{"compound": "Si(111), with one H on each top Si atom", "system": "etch step H2O2(g) → H2O (near the surface, with no covalent bond to it) + O (on its neighbour Si and the site's own Si), with the surface's Si-Si (the named bond) parted (the first reaction of H2O2 near the Si-Si back bond of (*Si)2Si(OH)2; once the site has reacted with 1 H2O), 1.15 nm² cell", "method": "rev-vdW-DF2//r2SCAN+rVV10", "remark": "r2SCAN+rVV10 missed its lab check on barriers; another bond may react more easily", "barrier height measured from the adsorbed state [eV]": 0.59, "transition-state energy vs. reactants at infinite separation [eV]": 0.08, "barrier height for the reverse reaction [eV]": 5.28}